Simulation summary

| crystal | symmetry | functional | remark | result |
|---|---|---|---|---|
| PbMg5Se6 | C2/m | SCAN+rVV10 | - | reciprocal of the direction-averaged inverse hole effective mass 0.634 mₑ |
| hexagonal CaHgO2 | P63/mmc | MS0 | - | reciprocal of the direction-averaged inverse hole effective mass 1.307 mₑ |
| hexagonal Rb5NaH6 | P-62m | LDA | - | reciprocal of the direction-averaged inverse hole effective mass 1.764 mₑ; excess enthalpy over a mechanical mixture of P63/mmc NaH and P63/mmc RbH 24.9 meV/atom |
| tetragonal BaSr2CaO4 | P4/mmm | r2SCAN | - | reciprocal of the direction-averaged inverse hole effective mass 0.853 mₑ; largest normal-mode wavenumber at the simulation cell's Brillouin-zone center 342.8 cm^-1 |
| Ir4Sb3AsSe4 | R3 | N12 | - | reciprocal of the direction-averaged inverse hole effective mass 0.385 mₑ; largest normal-mode wavenumber at the simulation cell's Brillouin-zone center 243.0 cm^-1; excess enthalpy over a mechanical mixture of P213 IrSbSe and P213 IrAsSe 19.63 meV/atom |
| tetragonal K2Na2SSe | P4mm | vdW-DF-cx | doubtful | reciprocal of the direction-averaged inverse hole effective mass 1.447 mₑ |
| TlPbGaCl6 | P3 | PBEsol | doubtful | reciprocal of the direction-averaged inverse hole effective mass 1.985 mₑ |
| monoclinic Cs4AuI2Cl | P2/m | r2SCAN | doubtful | reciprocal of the direction-averaged inverse hole effective mass 1.616 mₑ |
| rhombohedral Mg4CdSe5 | R3m | r2SCAN | - | reciprocal of the direction-averaged inverse hole effective mass 0.526 mₑ |
| PbVAsO6 | P312 | r2SCAN+SOC | - | reciprocal of the direction-averaged inverse hole effective mass 0.594 mₑ |
| rhombohedral HfNF | R-3m | HLE17 | - | reciprocal of the direction-averaged inverse hole effective mass 1.446 mₑ |
| triclinic CaAuF5 | P-1 | vdW-DF-cx | doubtful | reciprocal of the direction-averaged inverse hole effective mass 4.163 mₑ |
| AuSbS2 | Pm | r2SCAN+D3(BJ) | doubtful | reciprocal of the direction-averaged inverse hole effective mass 1.423 mₑ |
| monoclinic Mg2BeHgZn2Te6 | C2 | mBJ | - | reciprocal of the direction-averaged inverse hole effective mass 0.422 mₑ |
| rhombohedral KSrSCl | R3m | LDA | - | reciprocal of the direction-averaged inverse hole effective mass 1.404 mₑ |
| monoclinic K2SnBr4 | C2/m | PBEsol | - | reciprocal of the direction-averaged inverse hole effective mass 0.924 mₑ; Hill-averaged shear modulus GH 7.14 GPa; VRH Young's modulus 18.23 GPa; Poisson's ratio from the Hill-averaged bulk and shear moduli 0.276; longitudinal acoustic velocity (polycrystalline average) 2.542 km/s |